orthorhombic In$_7$Te [Cmmm] by vdW-DF-cx -> total magnetic moment per atom 0.00 μ_B/atom
orthorhombic ErNiO$_3$ [Pnma] by DFT-r2SCAN (remark: 4f moments left out) -> total magnetic moment per atom 0.20 μ_B/atom
trigonal Cr$_3$SeI$_4$Cl$_3$ [P3m1] by r2SCAN+rVV10 -> total magnetic moment per atom 0.82 μ_B/atom
rhombohedral Mg$_4$Pt$_2$Ag [R$\bar{3}$m] by DFT-r2SCAN -> total magnetic moment per atom 0.00 μ_B/atom
tetragonal V$_5$Ge$_2$B [I4/mcm] by DFT-r2SCAN -> total magnetic moment per atom 0.00 μ_B/atom
PdCrTe4 [P2/m] by r2SCAN+rVV10 -> total magnetic moment per atom 0.00 μ_B/atom
orthorhombic BaZn$_2$O$_3$ [Cmc2$_1$] by DFT-r2SCAN -> total magnetic moment per atom 0.00 μ_B/atom
monoclinic (HI)(I$_2$) [P2$_1$/c] by r2SCAN+rVV10 -> total magnetic moment per atom 0.00 μ_B/atom
Zr3SnO8 [P-43m] by DFT-r2SCAN -> total magnetic moment per atom 0.00 μ_B/atom
hexagonal ScCo$_3$GeC [P6/mmm] by DFT-r2SCAN -> total magnetic moment per atom 0.00 μ_B/atom
hexagonal MnB$_2$ [P6/mmm] by DFT-PBEsol -> total magnetic moment per atom 0.00 μ_B/atom [experimental value: saturation moment per atom = 0.0633 μB (AlB2 type)]
hexagonal Ba$_4$Ta$_2$O$_9$ [P6$_3$/m] by DFT-r2SCAN -> total magnetic moment per atom 0.00 μ_B/atom
tetragonal Ga$_2$GeSe [I$\bar{4}$2d] by r2SCAN+rVV10 -> total magnetic moment per atom 0.00 μ_B/atom
tetragonal PdCu$_4$ [P4$_2$/m] by DFT-r2SCAN -> total magnetic moment per atom 0.00 μ_B/atom
shandite-type Rh$_3$Pb$_2$Se$_2$ by DFT-r2SCAN -> total magnetic moment per atom 0.00 μ_B/atom
tetragonal Ti$_3$Tc$_2$Sn [P4/mmm] by DFT-r2SCAN -> total magnetic moment per atom 0.00 μ_B/atom
hexagonal SrP [P$\bar{6}$2m] by DFT-HSE06 -> total magnetic moment per atom 0.00 μ_B/atom
monoclinic Mn$_3$Pt$_7$ [C2/m] by DFT-r2SCAN -> total magnetic moment per atom 0.00 μ_B/atom
orthorhombic SrMgSi [Pnma] by LAK -> total magnetic moment per atom 0.00 μ_B/atom
Ni$_2$SiO$_4$ spinel by DFT-r2SCAN -> total magnetic moment per atom 0.00 μ_B/atom
orthorhombic YRhGe$_2$ [Immm] by DFT-r2SCAN -> total magnetic moment per atom 0.00 μ_B/atom
Zr3SiO8 [I-42m] by DFT-r2SCAN -> total magnetic moment per atom 0.00 μ_B/atom
A15 Mo$_3$Pt [Pm$\bar{3}$n] by DFT-r2SCAN -> total magnetic moment per atom 0.00 μ_B/atom
monoclinic Fe$_2$O(SO$_4$)$_2$ [C2/m] by r2SCAN+U -> total magnetic moment per atom 0.00 μ_B/atom
Fe2AlGe [Fm-3m] by DFT-r2SCAN -> total magnetic moment per atom 0.00 μ_B/atom
monoclinic Ba(BrO$_3$)$_2$ [C2/c] by r2SCAN+rVV10 -> total magnetic moment per atom 0.00 μ_B/atom
hexagonal VCoIr [P6$_3$/mmc] by DFT-r2SCAN -> total magnetic moment per atom 0.00 μ_B/atom
orthorhombic ScGaTe$_3$ [Cmc2$_1$] by r2SCAN+rVV10 -> total magnetic moment per atom 0.00 μ_B/atom
tetragonal SrCu$_2$GeS$_4$ [I$\bar{4}$2m] by DFT-r2SCAN -> total magnetic moment per atom 0.00 μ_B/atom
tetragonal PtCrO$_4$ [I4$_1$md] by DFT-HSE06 (remark: the magnetic order is undecided) -> total magnetic moment per atom 0.33 μ_B/atom
tetragonal Nb$_3$Al$_2$ [I4/mmm] by DFT-r2SCAN -> total magnetic moment per atom 0.00 μ_B/atom
tetragonal Fe$_7$Ni$_5$ [P4/mmm] by DFT-r2SCAN -> total magnetic moment per atom 1.93 μ_B/atom